Calculated properties

hafnium zirconium molybdenum carbide Hf2ZrMoC4 [Pmmm, #47], on the lattice of Ti2ZrMoC4 by r²SCAN => density of electronic states g(E) within roughly 0.2 eV on either side of the Fermi level 0.323 states/eV per atom
Zr-Pt-Rh-Zn compound Zr3PtRh2Zn3 [P-62m, #189], on the lattice of Zr3PtNi2Zn3 by r²SCAN => density of electronic states g(E) within roughly 0.2 eV on either side of the Fermi level 0.645 states/eV per atom